## Y3IrAu2In3 (P-62m)
DFT-r2SCAN results
density of states within about 0.2 eV of the Fermi energy: 0.637 states/eV per atom

## MoRuAl (I4mm)
DFT-HSE06 results
density of states within about 0.2 eV of the Fermi energy: 0.394 states/eV per atom
avg. Fermi velocity vF: 5.560 10⁵ m/s

## Ag3CuAl2, (110) slab, ca. 9 Å thick, in the ordered crystal's own setting, outermost Ag sites occupied by Pt
HISS results
remark: doubtful
density of states within about 0.2 eV of the Fermi energy: 0.212 states/eV per atom

## SrAu5Zn (I-4m2)
DFT-HSE06 results
density of states within about 0.2 eV of the Fermi energy: 0.326 states/eV per atom

## Rh2Pd13 (010) surface (P-1), film thickness 11.6 Å
DFT-r2SCAN results
density of states within about 0.2 eV of the Fermi energy: 1.159 states/eV per atom
spin polarization around the Fermi energy: -56.32 %

## VCr2Mn3 (101) surface (P4/mmm), film thickness 8.0 Å
BEEF-vdW results
density of states within about 0.2 eV of the Fermi energy: 1.131 states/eV per atom

## Heusler ZrNi2Ga
DFT-r2SCAN results
density of states within about 0.2 eV of the Fermi energy: 0.762 states/eV per atom
avg. Fermi velocity vF: 3.331 10⁵ m/s

## LuFe2Si2 (I4/mmm)
DFT-PBEsol results
density of states within about 0.2 eV of the Fermi energy: 0.975 states/eV per atom

## TaMoAs2 (10-10) surface (P-3m1), film thickness 11.5 Å
HISS+SOC results
density of states within about 0.2 eV of the Fermi energy: 0.372 states/eV per atom

## BaRu2As2, (101) slab, ~8 Å thick, indexed on the ordered crystal's axes
DFT-r2SCAN results
density of states within about 0.2 eV of the Fermi energy: 0.820 states/eV per atom

## TiAl3, (111) film, about 9 Å thick
DFT-PBEsol results
density of states within about 0.2 eV of the Fermi energy: 0.424 states/eV per atom

## ScRhPtIn (100) surface (I-4m2), film thickness 6.4 Å
optB88-vdW results
density of states within about 0.2 eV of the Fermi energy: 0.563 states/eV per atom

## Zr3NbGa2C2 (P3m1)
r2SCAN+D3(BJ)+SOC results
density of states within about 0.2 eV of the Fermi energy: 0.341 states/eV per atom

## TaNi4Al5 (101) surface (P4/mmm), film thickness 11.2 Å
HISS+SOC results
density of states within about 0.2 eV of the Fermi energy: 0.295 states/eV per atom

## Sr4Mg3Al (P4/mmm)
DFT-HSE06 results
density of states within about 0.2 eV of the Fermi energy: 0.657 states/eV per atom

## CaRu2Ga3 (110) surface (Cmcm), film thickness 6.0 Å
r2SCAN+SOC results
density of states within about 0.2 eV of the Fermi energy: 0.625 states/eV per atom

## TiRuFeAl (110) surface (F-43m), film thickness 8.4 Å
DFT-r2SCAN results
remark: doubtful
density of states within about 0.2 eV of the Fermi energy: 0.578 states/eV per atom
spin polarization around the Fermi energy: -32.34 %
largest single-site spin moment (m_max): 2.832 μ_B

## La3As2S (Immm), (010) surface, 9.0 Å film
DFT-r2SCAN results
density of states within about 0.2 eV of the Fermi energy: 0.296 states/eV per atom

## YMn2B2 (I4/mmm), (100) surface, 3.4 Å film
PBEsol+SOC results
density of states within about 0.2 eV of the Fermi energy: 0.977 states/eV per atom
largest single-site spin moment (m_max): 2.621 μ_B
largest orbital moment magnitude on any atom: 0.011 μ_B

## Gd2AgZn (110) surface (P4/mmm), film thickness 5.1 Å
DFT-PBEsol results
density of states within about 0.2 eV of the Fermi energy: 1.900 states/eV per atom
spin polarization around the Fermi energy: -15.41 %
largest single-site spin moment (m_max): 7.074 μ_B

## RhCoZnSn (F-43m), (110) surface, 6.4 Å film
DFT-PBEsol results
density of states within about 0.2 eV of the Fermi energy: 0.724 states/eV per atom
largest single-site spin moment (m_max): 0.815 μ_B

## HgSnBi2, (11-20) slab, thickness ≈ 9 Å, indexed as {110} in the underlying cubic cell, Mg substituted for the outermost Hg
DFT-HSE06 results
remark: doubtful
density of states within about 0.2 eV of the Fermi energy: 0.460 states/eV per atom

## NbW2Mo (Fm-3m), (110) surface, 6.7 Å film
DFT-PBEsol results
density of states within about 0.2 eV of the Fermi energy: 1.083 states/eV per atom

## Sn2Se3 (R-3m), two-dimensional crystal, 2 monolayers
HSE06+D3(BJ) results
density of states within about 0.2 eV of the Fermi energy: 0.285 states/eV per atom

## Cu2InSn (Pmmn), (100) surface, 6.1 Å film
DFT (LDA) results
remark: doubtful
density of states within about 0.2 eV of the Fermi energy: 0.372 states/eV per atom

## Ru3NiAl6 (010) surface (Amm2), film thickness 4.3 Å
DFT-r2SCAN results
remark: doubtful
density of states within about 0.2 eV of the Fermi energy: 0.649 states/eV per atom

## YCuSi (11-20) surface (P-6m2), film thickness 12.2 Å
DFT-HSE06 results
density of states within about 0.2 eV of the Fermi energy: 0.405 states/eV per atom

## Ti2NbMoC4 (11-20) surface (R-3m), film thickness 6.1 Å
HISS results
density of states within about 0.2 eV of the Fermi energy: 0.451 states/eV per atom

## Ti6C2N (P42/mnm), (001) surface, 9.2 Å film
HSE12s results
density of states within about 0.2 eV of the Fermi energy: 0.555 states/eV per atom

## MnRhAs (11-20) surface (P63mc), film thickness 4.0 Å
DFT-PBEsol results
density of states within about 0.2 eV of the Fermi energy: 0.813 states/eV per atom
spin polarization around the Fermi energy: -14.39 %
largest single-site spin moment (m_max): 3.816 μ_B

## BaMoSbO6 (P312)
DFT-r2SCAN results
density of states within about 0.2 eV of the Fermi energy: 0.291 states/eV per atom

## MnS2 (R-3m), two-dimensional crystal, 2 monolayers
DFT (LDA) results
density of states within about 0.2 eV of the Fermi energy: 0.528 states/eV per atom
spin polarization around the Fermi energy: -21.32 %
largest single-site spin moment (m_max): 2.331 μ_B
spin-orbit-induced magnetic anisotropy energy (positive for an easy axis): -0.075 meV per atom
E_MCA/A of the film (> 0 for easy axis): -0.843 mJ/m²
orbital magnetic moment μL of the most magnetic species: 0.001 μ_B